Calculations on CuSnF6 (P-1) with PBEsol+U yield a strongest infrared line of 526 cm-1, a strongest infrared line's intensity of 497 km/mol, a total infrared intensity of 1883 km/mol and a highest polar longitudinal frequency of 632 cm-1.
Calculations on Ba3Cu2O5 (Immm) with r²SCAN and HSE06 yield a strongest infrared line of 274 cm-1, a strongest infrared line's intensity of 1173 km/mol, a total infrared intensity of 6359 km/mol and a highest polar longitudinal frequency of 569 cm-1.
Calculations on calcium bismuth tantalate (Cmc2_1) with r2SCAN yield a strongest infrared line of 217 cm-1, a strongest infrared line's intensity of 2596 km/mol, a total infrared intensity of 20468 km/mol and a highest polar longitudinal frequency of 900 cm-1.
With r2SCAN, we obtain for Ag4HgSi2S7 (Cc) a strongest infrared line of 423 cm-1, a strongest infrared line's intensity of 886 km/mol, a total infrared intensity of 4767 km/mol and a highest polar longitudinal frequency of 576 cm-1.
Calculations on DySI (Pmmn) with r²SCAN+rVV10 and r²SCAN yield a strongest infrared line of 247 cm-1, a strongest infrared line's intensity of 488 km/mol, a total infrared intensity of 923 km/mol and a highest polar longitudinal frequency of 337 cm-1.
With r2SCAN, we obtain for Ga5As2PS3 (Pmm2) a strongest infrared line of 268 cm-1, a strongest infrared line's intensity of 616 km/mol, a total infrared intensity of 3356 km/mol and a highest polar longitudinal frequency of 435 cm-1.
With r²SCAN and HSE06, we obtain for Ca2RuF8 (C2/m) a strongest infrared line of 650 cm-1, a strongest infrared line's intensity of 615 km/mol, a total infrared intensity of 3429 km/mol and a highest polar longitudinal frequency of 731 cm-1.
With r2SCAN, we obtain for ilmenite lithium niobate a strongest infrared line of 595 cm-1, a strongest infrared line's intensity of 1979 km/mol, a total infrared intensity of 5412 km/mol and a highest polar longitudinal frequency of 825 cm-1.
Calculations on CoSeO3·H2O (P2_1/c) with r²SCAN+U+rVV10 and HSE06 yield a strongest infrared line of 625 cm-1, a strongest infrared line's intensity of 757 km/mol, a total infrared intensity of 5161 km/mol and a highest polar longitudinal frequency of 3612 cm-1.
Calculations on silicon (P2_1/m) with r2SCAN yield a strongest infrared line of 307 cm-1, a strongest infrared line's intensity of 1.53 km/mol, a total infrared intensity of 5.43 km/mol and a highest polar longitudinal frequency of 514 cm-1. Experiment gives Si (diamond, Fd-3m) a zone-centre LO phonon of 520 cm⁻¹ (degenerate with TO, Raman).
Calculations on Ba(O2)F3 (P-1) with r²SCAN+rVV10 and HSE06 yield a strongest infrared line of 463 cm-1, a strongest infrared line's intensity of 257 km/mol, a total infrared intensity of 1588 km/mol and a highest polar longitudinal frequency of 1672 cm-1.
Calculations on NASICON-type SrZr4(PO4)6 with r2SCAN yield a strongest infrared line of 981 cm-1, a strongest infrared line's intensity of 10276 km/mol, a total infrared intensity of 41566 km/mol and a highest polar longitudinal frequency of 1232 cm-1.
Calculations on benitoite-type BaSnSi3O9 with r2SCAN yield a strongest infrared line of 973 cm-1, a strongest infrared line's intensity of 2747 km/mol, a total infrared intensity of 10212 km/mol and a highest polar longitudinal frequency of 1106 cm-1.
Calculations on Sr2CaTe3 (Immm) with r²SCAN+rVV10 and r²SCAN yield a strongest infrared line of 128 cm-1, a strongest infrared line's intensity of 290 km/mol, a total infrared intensity of 1167 km/mol and a highest polar longitudinal frequency of 198 cm-1.
Calculations on ZrNb(PO4)3 (R3c) with r2SCAN yield a strongest infrared line of 906 cm-1, a strongest infrared line's intensity of 6341 km/mol, a total infrared intensity of 26527 km/mol and a highest polar longitudinal frequency of 1266 cm-1.
With r²SCAN+U+rVV10 and HSE06, we obtain for ungemachite (K3Na8Fe(NO3)2(SO4)6·6H2O) a strongest infrared line of 3527 cm-1, a strongest infrared line's intensity of 8911 km/mol, a total infrared intensity of 44343 km/mol and a highest polar longitudinal frequency of 3557 cm-1.
With r²SCAN+rVV10 and r²SCAN, we obtain for Rb2SeCl6 (Fm-3m) a strongest infrared line of 268 cm-1, a strongest infrared line's intensity of 1559 km/mol, a total infrared intensity of 1729 km/mol and a highest polar longitudinal frequency of 321 cm-1.
Calculations on Cu2CdGeSe2S2 (Fmm2) with r2SCAN yield a strongest infrared line of 338 cm-1, a strongest infrared line's intensity of 328 km/mol, a total infrared intensity of 1497 km/mol and a highest polar longitudinal frequency of 356 cm-1.
Calculations on BaNiFeF7 (Cc) with r²SCAN+U and HSE06 yield a strongest infrared line of 447 cm-1, a strongest infrared line's intensity of 377 km/mol, a total infrared intensity of 2689 km/mol and a highest polar longitudinal frequency of 605 cm-1.
With r2SCAN, we obtain for Zn3GaAlSe6 (R3) a strongest infrared line of 347 cm-1, a strongest infrared line's intensity of 572 km/mol, a total infrared intensity of 2387 km/mol and a highest polar longitudinal frequency of 363 cm-1.
Calculations on alpha-Sr2Cu(BO3)2 with r²SCAN and HSE06 yield a strongest infrared line of 1177 cm-1, a strongest infrared line's intensity of 2251 km/mol, a total infrared intensity of 7269 km/mol and a highest polar longitudinal frequency of 1395 cm-1.
With r²SCAN+U and HSE06, we obtain for La2Mo2O7 (I41/a) a strongest infrared line of 368 cm-1, a strongest infrared line's intensity of 3454 km/mol, a total infrared intensity of 13599 km/mol and a highest polar longitudinal frequency of 639 cm-1.
With r²SCAN+rVV10 and r²SCAN, we obtain for K3SbTe3 (P2_13) a strongest infrared line of 165 cm-1, a strongest infrared line's intensity of 146 km/mol, a total infrared intensity of 607 km/mol and a highest polar longitudinal frequency of 177 cm-1.
With r²SCAN and HSE06, we obtain for ZnCrTeO6 (P-31c) a strongest infrared line of 486 cm-1, a strongest infrared line's intensity of 2724 km/mol, a total infrared intensity of 7360 km/mol and a highest polar longitudinal frequency of 734 cm-1.
With r2SCAN, we obtain for BaMg3TiN4 (Cm) a strongest infrared line of 521 cm-1, a strongest infrared line's intensity of 2313 km/mol, a total infrared intensity of 10014 km/mol and a highest polar longitudinal frequency of 783 cm-1.
Calculations on double perovskite La2MnTiO6 with r²SCAN+U and HSE06 yield a strongest infrared line of 355 cm-1, a strongest infrared line's intensity of 1250 km/mol, a total infrared intensity of 11953 km/mol and a highest polar longitudinal frequency of 666 cm-1.
With r²SCAN and PBEsol+U, we obtain for Sr2MnHfS5 (Cmc21) a strongest infrared line of 142 cm-1, a strongest infrared line's intensity of 886 km/mol, a total infrared intensity of 3893 km/mol and a highest polar longitudinal frequency of 360 cm-1.
With r²SCAN and HSE06, we obtain for Eu(BH4)2 (Pbcn) a strongest infrared line of 2425 cm-1, a strongest infrared line's intensity of 775 km/mol, a total infrared intensity of 3577 km/mol and a highest polar longitudinal frequency of 2460 cm-1.
With r²SCAN+rVV10 and r²SCAN, we obtain for β-SeO2 (Pmc21) a strongest infrared line of 506 cm-1, a strongest infrared line's intensity of 587 km/mol, a total infrared intensity of 2181 km/mol and a highest polar longitudinal frequency of 956 cm-1.
Calculations on neptunium tribromide (P6_3/m) with r²SCAN+rVV10 and HSE06 yield a strongest infrared line of 105 cm-1, a strongest infrared line's intensity of 218 km/mol, a total infrared intensity of 433 km/mol and a highest polar longitudinal frequency of 164 cm-1.
Calculations on SrAg(SeO3)2 (C2/c) with r²SCAN and HSE06 yield a strongest infrared line of 638 cm-1, a strongest infrared line's intensity of 2374 km/mol, a total infrared intensity of 5548 km/mol and a highest polar longitudinal frequency of 861 cm-1.
Calculations on RbPbIO6 (P6_322) with r2SCAN yield a strongest infrared line of 496 cm-1, a strongest infrared line's intensity of 2347 km/mol, a total infrared intensity of 4759 km/mol and a highest polar longitudinal frequency of 686 cm-1.